Task: estimate the r2SCAN result for the (112) surface of Cu5Sn2S7 (copper tin sulfide) [C2, No. 5] (terminated by 5 S over 2 S and, on the other side, terminated by Cu5Sn over Sn).
Answer: average surface formation energy 0.46 J/m² and azimuthally averaged mean surface stress (tensile > 0) 0.5 N/m

Task: estimate the r2SCAN result for the (100) surface of PdIn [Pm-3m] (ending in Pd over In and, on the other side, ending in In over Pd).
Answer: average surface formation energy 1.37 J/m² and azimuthally averaged mean surface stress (tensile > 0) 1.1 N/m

Q: What does r2SCAN give for the (10-10) surface of UNiAl intermetallic [P-62m, No. 189] (terminated by U over Ni)?
A: The average surface formation energy is 1.64 J/m² and the azimuthally averaged mean surface stress (tensile > 0) is 1.6 N/m.

Task: estimate the r²SCAN+rVV10 result for the (105) surface of Ag3InAl2Se6 (silver indium aluminum selenide) [I-4, No. 82] (terminated by Ag over Se and Ag and, on the other side, terminated by AlSe over Se).
Answer: average surface formation energy 0.54 J/m², occupied surface-state energy relative to the VBM 0.26 eV and azimuthally averaged mean surface stress (tensile > 0) 0.4 N/m